Simulation summary

crystal	symmetry	system	method	result
InGaAs2	-	recoiling In atom, CuAu-ordered zinc blende structure, bonded to 4 As, 144-atom cell at 0 K, kicked along [-0.52 -0.3 1], 24° from pointing at a bonded neighbour, on a line that passes 1.1 Å from the As atom 2.4 Å ahead	r2SCAN molecular dynamics	maximum kinetic energy of any atom other than the PKA at a recoil energy of 6.91 eV 3.2 eV; maximum kinetic energy of any atom other than the PKA at a recoil energy of 8.29 eV 3.9 eV; maximum kinetic energy of any atom other than the PKA at a recoil energy of 9.95 eV 4.7 eV; maximum kinetic energy of any atom other than the PKA at a recoil energy of 11.9 eV 5.7 eV; maximum kinetic energy of any atom other than the PKA at a recoil energy of 14.3 eV 6.8 eV; maximum kinetic energy of any atom other than the PKA at a recoil energy of 15.7 eV 7.5 eV
AlAs (aluminum arsenide)	F$\bar{4}$3m, no. 216	Al primary knock-on atom (PKA), [-1 0.15 0.55] recoil in a 144-atom cell at 0 K, 4-fold As coordination, launched 46° from the vector to a bonded neighbour, initial line of flight passing 1.1 Å from the As atom 4.6 Å ahead	r2SCAN molecular dynamics	maximum kinetic energy of any atom other than the PKA at a recoil energy of 20.6 eV 4.6 eV; maximum kinetic energy of any atom other than the PKA at a recoil energy of 24.8 eV 7.1 eV; maximum kinetic energy of any atom other than the PKA at a recoil energy of 27.1 eV 8.5 eV; maximum kinetic energy of any atom other than the PKA at a recoil energy of 29.7 eV 10.2 eV